GGA-PBEsol run on HfTiN (space group Cmmm) finished: V/N = 14 Å³/atom
GGA-PBEsol run on HfZrGe₂O₈ (space group Pm) finished: calculated smallest direct gap = 3.963 eV
PET-OMAD-S+D3(BJ) (machine-learned potential) run on InGa₇Se₇S (space group P3m1) finished: C44 = 12.35 GPa, isotropic Poisson ratio (VRH) = 0.265
LAK run on Pb₃HfZr₂O₉ (space group Cmmm) finished: calculated band gap = 3.0 eV
PET-OMat-S (machine-learned potential) run on AuAgAl4 (space group Cccm) finished: arithmetic mean of the Voigt and Reuss shear moduli = 20.33 GPa, Hill-averaged Young's modulus = 56.60 GPa
GGA-PBEsol run on cubic sodium tungsten bronze Na₃W₄O₁₂ (space group Im-3m) finished: formation energy from the elements = -2.2 eV/atom
WC run on CaAl₂C₂ (space group P2/m) finished: θ_D from elastic constants = 618.9 K
PET-MAD-S 1.6 (machine-learned potential) run on ZrSe2 (space group P42/nmc) finished: lowest optical phonon frequency at Γ (imaginary shown as negative) = -47.68 cm-1